Computed values

1. cubic RbSrMgIn [F-43m]: optB86b-vdW (remark: doubtful: it includes the strain energy of another functional's geometry) formation energy 0.02 eV/atom
2. rhombohedral AuAg2Sn2Sb [R-3m]: rMS-RPBEl density of states within about 0.2 eV of the Fermi level 0.487 states/eV per atom
3. trigonal GeSi6C [P3m1], +0.5% biaxial strain in the (0001) plane: r2SCAN+rVV10 density of states within about 0.2 eV of the Fermi level 0.068 states/eV per atom
4. monoclinic CaFeOTe [P21/m]: PBEsol+DMFT largest lasting moment of a d shell in the paramagnet 3.766 μB, largest instantaneous moment of a d shell 3.801 μB
5. B19 TiPt, +3.38% shear strain between [100] and [010]: PBEsol+DMFT largest lasting moment of a d shell in the paramagnet 0.213 μB, largest instantaneous moment of a d shell 1.615 μB, mass enhancement of the quasiparticles 1.207
6. Ba2RuRhGe2 [P-4m2]: PBEsol density of states within about 0.2 eV of the Fermi level 0.593 states/eV per atom, shear modulus (Hill average) 21.79 GPa, Young's modulus (Hill average) 52.56 GPa, elastic constant C11 119.5 GPa, elastic constant C12 42.16 GPa, elastic constant C13 14.77 GPa
7. cubic ZrAuGa [F-43m]: rSCAN calculated smallest direct gap 0.830 eV
8. BaZnGa2Al [I-4m2]: r2SCAN formation energy -0.43 eV/atom
9. monoclinic Rb2KTlBr4 [P2/m]: N12 elastic Debye temperature 130.2 K
10. TiTaPdAl3 [Amm2]: vdW-DF3-opt1 density of states within about 0.2 eV of the Fermi level 0.464 states/eV per atom
11. monoclinic MgAgGaSe3 [Cm]: GW (G₀W₀@HSE06) calculated smallest direct gap 1.776 eV
12. triclinic MgHgSn2As3P [P1]: PBEsol volume 27.0 Å³/atom